## Sr2Au3Zn4In (P-4m2)
DFT (r2SCAN) results
imaginary part of the dielectric constant due to interband transitions at 0.5 eV: 63
imaginary part of the dielectric constant due to interband transitions at 0.75 eV: 39
imaginary part of the dielectric constant due to interband transitions at 1 eV: 37
imaginary part of the dielectric constant due to interband transitions at 1.25 eV: 30
imaginary part of the dielectric constant due to interband transitions at 1.5 eV: 25
imaginary part of the dielectric constant due to interband transitions at 2 eV: 14

## Ga2 Pd1 (Fm$\bar{3}$m, #225)
DFT (r2SCAN) results
imaginary part of the dielectric constant due to interband transitions at 3 eV: 16
imaginary part of the dielectric constant due to interband transitions at 5 eV: 3.8

## Ni1 Pt1 Ru1 Ti1 (Pmmm, #47)
DFT (r2SCAN) results
imaginary part of the dielectric constant due to interband transitions at 0.5 eV: 45
imaginary part of the dielectric constant due to interband transitions at 0.75 eV: 35
imaginary part of the dielectric constant due to interband transitions at 1 eV: 37
imaginary part of the dielectric constant due to interband transitions at 1.25 eV: 42
imaginary part of the dielectric constant due to interband transitions at 1.5 eV: 42
imaginary part of the dielectric constant due to interband transitions at 2 eV: 45

## SrSn2 (R-3m)
DFT (r2SCAN) results
imaginary part of the dielectric constant due to interband transitions at 3 eV: 15
imaginary part of the dielectric constant due to interband transitions at 5 eV: 5.8